DFT results

Q: What does HSE03 give for trigonal cobalt aluminide (CoAl) [P3m1, No. 156]?
A: The net magnetic moment is 0.8 μB per atom.

Task: estimate the PBEsol result for the (001) surface of CoNi4 [I4/m] (5.2 Å film).
Answer: net magnetic moment 0.9 μB per atom

Q: What does PBEsol give for orthorhombic Gd₃YCu₂O₈ [Amm2, No. 38]?
A: The net magnetic moment is 1.5 μB per atom.

Task: estimate the HSE06 result for orthorhombic YbCoNiSi₂ [F222, No. 22].
Answer: net magnetic moment 0.2 μB per atom

Q: What does SOGGA give for orthorhombic BaVNiAsP [C222₁, No. 20]?
A: The net magnetic moment is 0.2 μB per atom.

Task: estimate the LDA result for the (010) facet of orthorhombic Fe₂NiB [Pnma, No. 62] (9.8 Å thick).
Answer: net magnetic moment 1.1 μB per atom

Q: What does HSE06 give for monoclinic iron(II) tantalate (FeTa₂O₆) [C2/m, No. 12]?
A: The net magnetic moment is 0.4 μB per atom.

Q: What does r²SCAN give for the (100) facet of orthorhombic Sc₂MnRh₃ [Cmmm, No. 65] (4.4 Å thick)?
A: The net magnetic moment is 0.8 μB per atom.